Simulation summary

Crystal, Case, Method, Remark, Result
scission of surface-bound Hf(NH₃)I₃ into surface-bound HfI₃ and NH₃ on the Hf/N termination of HfN(100), -, RPBE//rev-vdW-DF2, -, activation barrier from the adsorbed reactant 0.71 eV
elementary step Si₂Cl₆* → 2 SiCl₃* on a NbSi₂(101̄2) slab with Si termination and 3.3 N(CH₃)₂/nm² precoverage, surface cell area 1.53 nm², r²SCAN+rVV10//rev-vdW-DF2, "the same calculation in rev-vdW-DF2 missed its lab check on clean surfaces' barriers; an adsorbed state may be short-lived; the surface itself rearranges; the layer rearranges into a higher form than its reference, and a lower one may exist; the search may have missed a lower arrangement of the layer; a lower path, on which other bonds change too, may exist; only an estimate, as no saddle converged", activation barrier from the adsorbed reactant 1.91 eV
surface reaction Al(CH₃CH(CH₂)CH₃)3Cl(ads) → Al(CH₃CH(CH₂)CH₃)2Cl(ads) + CH₃CH(CH₂)CH₃(ads) on aluminum-terminated Ni₂Al₃(101̄1), -, r²SCAN+rVV10//rev-vdW-DF2, the same calculation in rev-vdW-DF2 missed its lab check; an earlier saddle may be higher, activation barrier from the adsorbed reactant 0.55 eV
reaction Ti(C6H6)2* → Ti(cyclo[CCHCHCHCHCH])(C6H6)* + H* on Si-terminated C54-TiSi2(111) precovered with 8.8 Cl per nm², surface cell area 1.82 nm², rev-vdW-DF2, "this method missed its lab check on clean surfaces' barriers; the surface itself rearranges; an adsorbed state may be short-lived; the layer has a lower arrangement that the search missed; the barrier may be far too high, as the path may not begin at the reactant's lowest pose; the layer rearranges into a higher form than its reference, and a lower one may exist; may include a further rebuilding of the surface; only an estimate, as no saddle converged", activation barrier from the adsorbed reactant 1.01 eV
reaction Ru(hfac)2(CO)2* → Ru(hfac)(CO)2* + hfac* on Ru(0001) precovered with 23.9 B per nm², "1.59 nm² cell, hfac: hexafluoroacetylacetonate", RPBE//rev-vdW-DF2, "the surface itself rearranges; the search may have missed a lower arrangement of the layer; only an estimate, as no saddle converged; the reactant is unbound in this method, so this means little", activation barrier from the adsorbed reactant 1.19 eV
"MoO₂Br₂* → MoO₂Br* + Br* on H-precovered, Si-terminated tetragonal MoSi₂(112) (7.3 H/nm²)", surface cell area 1.24 nm², optB88-vdW//rev-vdW-DF2, "the same calculation in rev-vdW-DF2 missed its lab check on clean surfaces' barriers; the surface itself rearranges; the layer rearranges into a higher form than its reference, and a lower one may exist; the saddle has no imaginary mode on a rigid slab", activation barrier from the adsorbed reactant 0.81 eV
bond-breaking step that turns adsorbed SiIN(CH₃)₂ into adsorbed SiN(CH₃)₂ plus iodine adatom on Si/Ti-terminated Ti₅Si₃(0001), -, r²SCAN+rVV10//rev-vdW-DF2, "the same calculation in rev-vdW-DF2 missed its lab check; run without spin, with rev-vdW-DF2's change with spin added; the program warned about an electronic state", activation barrier from the adsorbed reactant 1.08 eV
ligand-dissociation step Rh(cyclo[C(CHCH₃)CHCHCHCH])* ⟶ Rh* + cyclo[C(CHCH₃)CHCHCHCH]* at the Rh(100) surface, -, rev-vdW-DF2, "this method missed its lab check; an adsorbate's ring lies on the surface, and has nearly left its metal; DFT didn't follow the whole path", activation barrier from the adsorbed reactant 0.61 eV
surface reaction SiHF₂_ads → SiF₂_ads + H_ads on single-crystal Pt(111), -, RPBE//rev-vdW-DF2, the saddle is mainly another motion than the bond's breaking, activation barrier from the adsorbed reactant 0.08 eV
HCHO* → CH₂* + O* on Mo(110) precovered with 3.6 PF₃/nm², surface cell area 1.12 nm², r²SCAN+rVV10//rev-vdW-DF2, the same calculation in rev-vdW-DF2 missed its lab check on clean surfaces' barriers, "activation barrier from the adsorbed reactant 0.55 eV; reverse activation barrier from the separately adsorbed products 2.10 eV; energy of the transition state less that on the clean surface, both relative to the gas 0.04 eV"
reaction Ti(CH3)2Cp2* → Ti(CH3)Cp2* + CH3* on N/Ti-terminated TiN(100), -, optB88-vdW//rev-vdW-DF2, "the same calculation in rev-vdW-DF2 missed its lab check; the barrier may be too low, as DFT didn't follow the whole path", activation barrier from the adsorbed reactant 0.40 eV; energy of the transition state relative to the gas-phase reactant -0.65 eV
reaction Ru(cyclo[C(CHCH3)CHCHCHCH])* → Ru* + cyclo[C(CHCH3)CHCHCHCH]* on Ru/Si-terminated CsCl-type RuSi(110) precovered with 12.3 Si per nm², surface cell area 0.97 nm², optB88-vdW//rev-vdW-DF2, the same calculation in rev-vdW-DF2 missed its lab check on clean surfaces' barriers; the surface itself rearranges, "activation barrier from the adsorbed reactant 1.50 eV; reverse activation barrier from the separately adsorbed products 1.48 eV; energy of the transition state less that on the clean surface, both relative to the gas -1.20 eV"
CCCHCHCC* → CCHCHCC* + C* on Ir(100), -, RPBE//rev-vdW-DF2, -, activation barrier from the adsorbed reactant 1.39 eV
CuCl* decomposition into Cu* + Cl* on aluminum-terminated θ-CuAl₂(001) with 5.5 Cu per nm² already adsorbed, surface cell area 1.46 nm², optB88-vdW//rev-vdW-DF2, "the same calculation in rev-vdW-DF2 missed its lab check on clean surfaces' barriers; an adsorbed state may be short-lived; the layer has a lower arrangement that the search missed; the surface itself rearranges; the layer rearranges into a lower form than its reference; a lower path, on which other bonds change too, may exist", activation barrier from the adsorbed reactant 0.23 eV
reaction Cu(P(CH3)3)(acac)* → Cu(acac)* + P(CH3)3* on Al/Cu-terminated η2-CuAl(001) (axes b < c < a), acac: acetylacetonate, RPBE//rev-vdW-DF2, -, activation barrier from the adsorbed reactant 0.85 eV; energy of the transition state relative to the gas-phase reactant -0.48 eV
the reaction SiCl4* → SiCl3* + Cl* on Si-terminated TaSi2(10-12) precovered with 7.9 Cl per nm², 1.53 nm² cell, rev-vdW-DF2, "this method missed its lab check on clean surfaces' barriers; the surface itself rearranges; the layer rearranges into a lower form than its reference; the layer has a lower arrangement that the search missed; the barrier may be too high, as the path starts above the reactants' lowest state; counts from the reactant's rearranged layer; the top may be too high, as its layer is in a higher form than the reactant's; may include a further rebuilding of the surface; DFT didn't follow the whole path", activation barrier from the adsorbed reactant 2.15 eV
the reaction EtCpH* → (EtCp)* + H* on Al-terminated NiAl(100), EtCpH: 1-ethylcyclopentadiene, optB88-vdW//rev-vdW-DF2, the same calculation in rev-vdW-DF2 missed its lab check, activation barrier from the adsorbed reactant 1.01 eV; energy of the transition state relative to the gas-phase reactant -1.81 eV
Co(CO)₃(NO)* → Co(CO)₃* + NO* on Si-terminated CoSi₂(111) with 2.7 N(CH₃)₂ nm⁻² preadsorbed, surface cell area 1.12 nm², RPBE//rev-vdW-DF2, "DFT didn't follow the whole path; the reactant is unbound in this method, so this means little", activation barrier from the adsorbed reactant 0.95 eV
reaction SiN(CH3)2* → N(CH3)2* + Si* on Sc/Si-terminated ScSi(010) (axes c < a < b), -, r²SCAN+rVV10//rev-vdW-DF2, the same calculation in rev-vdW-DF2 missed its lab check, activation barrier from the adsorbed reactant 0.39 eV
surface reaction SiHCH₃* → CH₃* + SiH* on the Si termination of HfSi(210) indexed with b < c < a, -, RPBE//rev-vdW-DF2, -, activation barrier from the adsorbed reactant 1.19 eV
CCC* → C2* + C* on Ni(111), -, rev-vdW-DF2, this method missed its lab check; the surface itself rearranges, activation barrier from the adsorbed reactant 1.41 eV
the reaction Al(C2H5)Cl2* → AlCl2* + C2H5* on Al/Ru-terminated RuAl(110), -, r²SCAN+rVV10//rev-vdW-DF2, the same calculation in rev-vdW-DF2 missed its lab check; the slab's lower magnetic state isn't used, activation barrier from the adsorbed reactant 0.43 eV; energy of the transition state relative to the gas-phase reactant -2.26 eV
reaction Al(CH3)* → Al* + CH3* on Al/Rh-terminated RhAl(110) precovered with 15.8 Al per nm², surface cell area 1.01 nm², optB88-vdW//rev-vdW-DF2, the same calculation in rev-vdW-DF2 missed its lab check on clean surfaces' barriers; the surface itself rearranges, activation barrier from the adsorbed reactant 0.90 eV; reverse activation barrier from the separately adsorbed products 0.67 eV
SiH₂I₂* → SiHI₂* + H* on the Ni-terminated (100) surface of δ-Ni₂Si (b < a < c setting) with 2.9 CH₂CHCH₂/nm² preadsorbed, surface cell area 1.05 nm², rev-vdW-DF2, "this method missed its lab check on clean surfaces' barriers; the layer rearranges into a higher form than its reference, and a lower one may exist; it may split as it lands", activation barrier from the adsorbed reactant 0.06 eV
the reaction Ta(HI)NI3* → TaNI3* + HI* on N-terminated ε-TaN(10-11), -, RPBE//rev-vdW-DF2, "only an estimate, as no saddle converged", activation barrier from the adsorbed reactant 0.28 eV
Mo(C₆H₆)₂* → Mo(C₆H₆)* + C₆H₆* on the Mo/N-terminated β-Mo₂N(001) surface, -, r²SCAN+rVV10//rev-vdW-DF2, "the same calculation in rev-vdW-DF2 missed its lab check; an adsorbed state has a lower form, perhaps behind a barrier; the path may rise further; a lower path, on which other bonds change too, may exist; only an estimate, as no saddle converged", activation barrier from the adsorbed reactant 1.27 eV
reaction Ti(CH3)Cl3* → TiCl3* + CH3* on Al-terminated γ-TiAl(110) precovered with 17.5 Al per nm², surface cell area 1.37 nm², rev-vdW-DF2, "this method missed its lab check on clean surfaces' barriers; the path may rise further; only an estimate, as no saddle converged", activation barrier from the adsorbed reactant 0.08 eV; energy of the transition state relative to the gas-phase reactant -0.38 eV
H transfer from adsorbed SiH₃N(C(CH₃)(NCH(CH₃)₂))(CH(CH₃)₂) to the Ni/Si-terminated NiSi(111) surface (forming SiH₂N(C(CH₃)(NCH(CH₃)₂))(CH(CH₃)₂)* and H*), -, r²SCAN+rVV10//rev-vdW-DF2, "the same calculation in rev-vdW-DF2 missed its lab check; a lower, chelated state may have been missed", activation barrier from the adsorbed reactant 0.19 eV
HF* dissociation to F* + H* on F-precovered (17.7 nm⁻²) Si-terminated Mo₃Si(110), surface cell area 1.35 nm², rev-vdW-DF2, "this method missed its lab check on clean surfaces' barriers; the surface itself rearranges; the barrier may be too high, as the path starts above the reactants' lowest state; the layer rearranges into a higher form than its reference, and a lower one may exist", activation barrier from the adsorbed reactant 1.98 eV
the reaction HBr* → Br* + H* on Si-terminated tetragonal WSi2(112) precovered with 6.4 Br per nm², 1.24 nm² cell, RPBE//rev-vdW-DF2, the surface itself rearranges; the layer has a lower arrangement that the search missed, activation barrier from the adsorbed reactant 1.02 eV
the reaction IrCl(CO)3* → Ir(CO)3* + Cl* on Si-terminated IrSi(011) (axes b < a < c) precovered with 3.8 N(CH3)2 per nm², 1.57 nm² cell, rev-vdW-DF2, this method missed its lab check on clean surfaces' barriers; it may split as it lands, activation barrier from the adsorbed reactant 0.04 eV